Computed values

An isolated 1.75 nm thick (0001) slab of hexagonal MoP (space group #187) (11 atomic planes, both outermost planes Mo, [1$\bar{1}$00] transport at 300 K) was studied in RPBE on rescaled r2SCAN geometries (remark: not checked against measurements), where its ballistic conductance per width equals 13.8 G₀/nm, its ballistic conductance per cross-sectional area equals 0.605 ×10¹⁵ S/m², its ratio to the bulk's ballistic conductance per area equals 1.01 and its ratio to the bulk's conductivity (at the same constant relaxation time) equals 0.638.
A free-standing 0.82 nm thick (110) film of RuSi (space group Pm-3m) (4 atomic layers, 300 K, current along [1-10]) was studied in RPBE on rescaled r2SCAN geometries (remark: not checked against measurements), where its ballistic conductance per width equals 6.65 G₀/nm, its ballistic conductance per cross-sectional area equals 0.618 ×10¹⁵ S/m², its ratio to the bulk's ballistic conductance per area equals 1.40 and its ratio to the bulk's conductivity (at the same constant relaxation time) equals 0.806.
Within RPBE on rescaled r2SCAN geometries, an isolated 0.21 nm thick (111) slab of cubic Cu (space group #225) (1 monolayer, 300 K, transport along [1$\bar{2}$1]) (remark: not checked against measurements) is found to have a ballistic conductance per width of 3.18 G₀/nm, a ballistic conductance per cross-sectional area of 1.16 ×10¹⁵ S/m², a ratio to the bulk's ballistic conductance per area of 1.08 and a ratio to the bulk's conductivity (at the same constant relaxation time) of 1.28.
An isolated 2.92 nm thick (110) slab of cubic W (space group #229) (13-atomic-layer film with current flowing along [001] at 300 K) was studied in r²SCAN (remark: not checked against measurements), where its ballistic conductance per width (Fermi level shifted by -0.2 eV) equals 34.7 G₀/nm, its ballistic conductance per width (Fermi level shifted by -0.1 eV) equals 34.8 G₀/nm, its ballistic conductance per width (Fermi level shifted by +0.1 eV) equals 38.9 G₀/nm and its ballistic conductance per width (Fermi level shifted by +0.2 eV) equals 42.4 G₀/nm.
An isolated 0.9 nm thick (0001) slab of hexagonal Pd$_{2}$Si (space group #189) (5 atomic planes, Pd/Si termination top and bottom, bulk-truncated distance to the next Pd/Si layer 1.75 Å, 300 K, I ∥ [1$\bar{1}$00]) was studied in r²SCAN (remark: not checked against measurements), where its ballistic conductance per width equals 3.78 G₀/nm, its ballistic conductance per cross-sectional area equals 0.327 ×10¹⁵ S/m², its ratio to the bulk's ballistic conductance per area equals 0.932 and its ratio to the bulk's conductivity (at the same constant relaxation time) equals 0.860.
Within r²SCAN, an isolated 0.67 nm thick (110) slab of cubic Rh (space group #225) (5 layers of atoms, upper face decorated with ordered hydrogen adatoms (9.8 nm⁻²), J ∥ [001], T = 300 K) (remark: not checked against measurements; magnetic here, unlike the bulk, perhaps spuriously; functionals differ widely on its moments) is found to have a ballistic conductance per width of 10.2 G₀/nm, a ballistic conductance per cross-sectional area of 1.18 ×10¹⁵ S/m², a ratio to the bulk's ballistic conductance per area of 0.496, a ratio to the bulk's conductivity (at the same constant relaxation time) of 0.266, a share of the ballistic conductance in the majority spin channel of 60 % and a ratio to the clean film's ballistic conductance (along the same crystal direction) of 0.758.
Within r2SCAN on rescaled PBEsol geometries, an isolated 0.8 nm thick (110) slab of cubic CoAl (space group #221) (4 layers of atoms, upper face decorated with ordered oxygen adatoms (8.9 nm⁻²), J ∥ [001], T = 300 K) (remark: not checked against measurements) is found to have a ballistic conductance per width of 10.3 G₀/nm, a ballistic conductance per cross-sectional area of 0.996 ×10¹⁵ S/m², a ratio to the bulk's ballistic conductance per area of 2.39, a ratio to the bulk's conductivity (at the same constant relaxation time) of 1.73 and a ratio to the clean film's ballistic conductance (along the same crystal direction) of 1.13.
Within PBEsol + non-self-consistent spin-orbit coupling on rescaled r2SCAN geometries, a free-standing 0.59 nm thick (001) film of NbAs (space group I41md) (4 atomic layers, unlike faces with the top one Nb-terminated, with 8.3 O atoms/nm² adsorbed in an ordered layer on the top face, 300 K, current along the less conductive in-plane <100> axis) (remark: not checked against measurements) is found to have a ballistic conductance per width of 3.01 G₀/nm, a ballistic conductance per cross-sectional area of 0.399 ×10¹⁵ S/m², a ratio to the bulk's ballistic conductance per area of 8.59 and a ratio to the bulk's conductivity (at the same constant relaxation time) of 7.44.